pristine monoclinic ZrO₂(1̄11), surface Zr atom (bonded to 6 O, and to F of the adsorbate; 0.8 Å below the adsorbate-free surface's top heavy atom; one of 2 alike) beside reacted CF2 (split into CF (on O and Zr) and F (on Zr)), at a coverage of 0.75/nm² by HSE06 ΔSCF on r2SCAN+rVV10 geometries (remark: its lab check passed, but had no case like this; its calibration, in a metal, may not carry over; other products may be lower; less sure for a transition metal in a compound) -> core-level Zr 3d5/2 binding energy (from the vacuum level of the adsorbate-free surface, calibrated to one measured line) 186.76 eV